Computed values

With LDA, we obtain for TiW2NbCo8 (R3m) (remark: doubtful: it includes the strain energy of another functional's geometry) an E<sub>form</sub> of -0.20 eV/atom.
With LDA, we obtain for a freestanding sheet of ZrTe<sub>5</sub> (zirconium telluride) (remark: doubtful: it includes the strain energy of another functional's geometry) an E<sub>form</sub> of -0.43 eV/atom.
With WC, we obtain for Zn3S2Se (P63mc) an E<sub>form</sub> of -0.73 eV/atom.
Calculations on MgCoF<sub>4</sub> (magnesium cobalt fluoride) (Cmmm) with PBE (remark: doubtful: it includes the strain energy of another functional's geometry) yield an E<sub>form</sub> of -2.59 eV/atom.
With PET-MAD-S 1.6 (machine-learned potential), we obtain for intermetallic LiMgAuSn (F-43m) an E<sub>form</sub> of -0.43 eV/atom.
Calculations on ordered Sn<sub>0.3</sub>Ge<sub>0.4</sub>Si<sub>0.3</sub> (Cm) with PET-MAD-S 1.6 (machine-learned potential) yield an E<sub>form</sub> of 0.09 eV/atom.
Calculations on TaWO<sub>4</sub> (tantalum tungsten oxide) (P-6m2) with PBEsol (remark: doubtful: it includes the strain energy of another functional's geometry) yield an E<sub>form</sub> of -2.22 eV/atom.
Calculations on ordered Cd<sub>0.75</sub>Hg<sub>0.25</sub>Te (Pm) with PBE+D4 yield an E<sub>form</sub> of -0.29 eV/atom.